[DFT (LDA)] InAlSb2 (P3m1, No. 156): calculated minimum direct band gap = 0.471 eV
[DFT (LDA)] rock-salt NbC (Fm-3m): DOS near E_F (about ±0.2 eV) = 0.357 states/eV per atom, ⟨v_F⟩ = 8.245 10⁵ m/s
[DFT-PBE] GeSiCSn (Cm, No. 8), +1% uniaxial strain along [001]: DOS near E_F (about ±0.2 eV) = 0.285 states/eV per atom
[DFT-PBEsol] Co2PtPdSi2 (P-4m2, No. 115), +1.5% uniaxial strain along [001]: DOS near E_F (about ±0.2 eV) = 0.511 states/eV per atom, elastic strain energy = 2.877 meV atom⁻¹, uniaxial stress σ (positive in tension) = 4.139 GPa